Compound	Case	Functional	Remark	Result
reaction Ir(C2H4)2(acac)* → Ir(C2H4)(acac)* + C2H4* on Ir(100)	acac: acetylacetonate	harmonic transition-state theory on r²SCAN+rVV10//rev-vdW-DF2	the same calculation in rev-vdW-DF2 missed its lab check on barriers; it probably has a faster way to split	log₁₀ of the forward rate constant k$_f$ (s⁻¹) at 200 °C 11.3; log₁₀ of the forward rate constant k$_f$ (s⁻¹) at 300 °C 11.7; log₁₀ of the forward rate constant k$_f$ (s⁻¹) at 400 °C 12.0; log10 k$_b$ (s⁻¹ per site, unit coverages) at 300 °C -0.4; log10 γ at 300 °C, γ = reaction probability per gas-surface collision 0.0
HCOOH* → CHOH* + O* on Cp-precovered Ru(0001) (1.9 Cp/nm²)	A = 1.59 nm²	harmonic transition-state theory on RPBE//rev-vdW-DF2	-	log₁₀ of the forward rate constant k$_f$ (s⁻¹) at 200 °C 1.8; log₁₀ of the forward rate constant k$_f$ (s⁻¹) at 300 °C 3.6; log₁₀ of the forward rate constant k$_f$ (s⁻¹) at 400 °C 4.9
surface decomposition of CH$_3$CCH$_2$* to CH$_2$CCH$_2$* + H* on the Al termination of NiAl(100)	-	harmonic transition-state theory on RPBE//rev-vdW-DF2	-	log₁₀ of the forward rate constant k$_f$ (s⁻¹) at 200 °C 2.8; log₁₀ of the forward rate constant k$_f$ (s⁻¹) at 300 °C 4.6; log₁₀ of the forward rate constant k$_f$ (s⁻¹) at 400 °C 5.8; log10 k$_b$ (s⁻¹ per site, unit coverages) at 300 °C 1.2
decomposition of adsorbed Ni(cyclo[CCHCHCHCH])(NO) to adsorbed Ni(NO) and adsorbed cyclo[CCHCHCHCH] on the aluminum-terminated (10$\bar{1}$1) surface of Ni$_2$Al$_3$	-	harmonic transition-state theory on r²SCAN+rVV10//rev-vdW-DF2	the same calculation in rev-vdW-DF2 missed its lab check on barriers; the surface itself rearranges; a lower path, on which other bonds change too, may exist; DFT didn't follow the whole path	log₁₀ of the forward rate constant k$_f$ (s⁻¹) at 200 °C -4.7; log₁₀ of the forward rate constant k$_f$ (s⁻¹) at 300 °C -1.6; log₁₀ of the forward rate constant k$_f$ (s⁻¹) at 400 °C 0.7
surface dissociation step H$_2$(ad) → 2 H(ad) on rhodium(211) with a pre-existing chlorine coverage of 5.6 atoms per nm²	A = 1.07 nm²	harmonic transition-state theory on r²SCAN+rVV10//rev-vdW-DF2	the same calculation in rev-vdW-DF2 missed its lab check on clean surfaces' barriers; the slab's lower magnetic state isn't used	log₁₀ of the forward rate constant k$_f$ (s⁻¹) at 200 °C 13.0; log₁₀ of the forward rate constant k$_f$ (s⁻¹) at 300 °C 13.1; log₁₀ of the forward rate constant k$_f$ (s⁻¹) at 400 °C 13.1; log10 k$_b$ (s⁻¹ per site, unit coverages) at 300 °C 8.7; common logarithm of the reaction probability per surface collision from the gas phase at 300 °C, layer blocking not included 0.0
reaction Sc(N(CH3)2)* → Sc(CH3NCH2)* + H* on Sc/Si-terminated ScSi(010) (axes c < a < b)	-	harmonic transition-state theory on r²SCAN+rVV10//rev-vdW-DF2	the same calculation in rev-vdW-DF2 missed its lab check on barriers; the barrier may be too low, as DFT didn't follow the whole path	log₁₀ of the forward rate constant k$_f$ (s⁻¹) at 200 °C 7.0; log₁₀ of the forward rate constant k$_f$ (s⁻¹) at 300 °C 8.0; log₁₀ of the forward rate constant k$_f$ (s⁻¹) at 400 °C 8.7; log10 k$_b$ (s⁻¹ per site, unit coverages) at 300 °C 2.8
SiCl$_4$* → SiCl$_3$* + Cl* on Ni/Si-terminated NiSi(111) with 2.6 preadsorbed PF$_3$ per nm²	A = 1.16 nm²	harmonic transition-state theory on optB88-vdW//rev-vdW-DF2	the same calculation in rev-vdW-DF2 missed its lab check on clean surfaces' barriers; may be too fast, as any rise to the separated fragments isn't counted	log₁₀ of the forward rate constant k$_f$ (s⁻¹) at 200 °C 4.4; log₁₀ of the forward rate constant k$_f$ (s⁻¹) at 300 °C 5.7; log₁₀ of the forward rate constant k$_f$ (s⁻¹) at 400 °C 6.6; common logarithm of the reaction probability per surface collision from the gas phase at 300 °C, layer blocking not included -5.6
surface reaction AlFI$_2$* → AlI$_2$* + F* on aluminum-terminated D023-ZrAl$_3$(110)	-	harmonic transition-state theory on r²SCAN+rVV10//rev-vdW-DF2	the same calculation in rev-vdW-DF2 missed its lab check on barriers	log₁₀ of the forward rate constant k$_f$ (s⁻¹) at 200 °C 7.3; log₁₀ of the forward rate constant k$_f$ (s⁻¹) at 300 °C 8.3; log₁₀ of the forward rate constant k$_f$ (s⁻¹) at 400 °C 9.0; log10 k$_b$ (s⁻¹ per site, unit coverages) at 300 °C 10.0; log10 γ at 300 °C, γ = reaction probability per gas-surface collision 0.0